Computed values

| formula | case | method | remark | E$_{seg}$ relative to the middle of the film (negative means favorable) [eV per Sm] |
|---|---|---|---|---|
| a free-standing (100) film of 6 cation layers cut from polar orthorhombic (Pca21) Hf0.5Zr0.5O2 | polar axis c, Hf and Zr in alternate planes, 1×2 cell, bare, doped with 2 Sm for Hf and 1 O vacancy per 51 Å² cell, dopants in the second cation layer at the face with the lower vacuum level before doping | PBEsol on r²SCAN+rVV10 geometries | the same calculation in r2SCAN+rVV10 missed its lab check; the doped film is only metastable with the dopants in the middle; includes a rearrangement of a face with the dopants in the middle | -0.093 |
| freestanding (100)-oriented ZrO$_{2}$ thin film 6 cation layers thick, cut from the ferroelectric orthorhombic Pca2_1 phase | polar axis along c, 1×2 supercell, clean surfaces, 2 Sm substituting for Zr in the second cation layer, 1 O vacancy, both per 51 Å² supercell | one-shot HSE06 on r²SCAN+rVV10 orbitals and geometries | the same calculation in r2SCAN+rVV10 missed its lab check; the doped film is only metastable with the dopants in the middle; includes a rearrangement of a face with the dopants in the middle | -0.129 |